Calculated properties

With PBE, we obtain for cubic Ni4Zn3Al (space group Im-3m, #229) a crystallographic density Dx of 7.86 g/cm^3, a decomposition energy (negative if stable) of 14 meV/atom, a cohesive energy of 3.56 eV/atom and a N(EF) of 0.60 per eV per atom.
With r2SCAN, we obtain for orthorhombic MnMoN2 (space group Pca21, #29) a crystallographic density Dx of 7.02 g/cm^3, a decomposition energy (negative if stable) of 43 meV/atom and a cohesive energy of 5.21 eV/atom.
Calculations on rhombohedral Li7Sn (space group R-3m, #166) with PBE yield a crystallographic density Dx of 1.85 g/cm^3, a cohesive energy of 2.01 eV/atom and a N(EF) of 0.29 per eV per atom.
With r2SCAN, we obtain for monoclinic BaBOF3 (space group P21, #4) a crystallographic density Dx of 4.76 g/cm^3, a decomposition energy (negative if stable) of -22 meV/atom and a cohesive energy of 5.85 eV/atom.
Calculations on MgMn2Pd4Sb (space group P4/mmm) with r2SCAN yield a crystallographic density Dx of 8.86 g/cm^3, a cohesive energy of 3.91 eV/atom and a N(EF) of 0.30 per eV per atom.
With r2SCAN, we obtain for Th2Pd2Sn (space group Immm) a crystallographic density Dx of 11.12 g/cm^3, a cohesive energy of 5.47 eV/atom and a N(EF) of 0.643 per eV per atom.
Calculations on MgNiSi2 (space group Cmcm) with PBEsol yield a crystallographic density Dx of 4.18 g/cm^3 and a N(EF) of 0.30 per eV per atom.
With PBE, we obtain for tetragonal VMnSi (space group P4/nmm, #129) a crystallographic density Dx of 5.80 g/cm^3, a decomposition energy (negative if stable) of 130 meV/atom, a cohesive energy of 5.00 eV/atom and a N(EF) of 0.58 per eV per atom.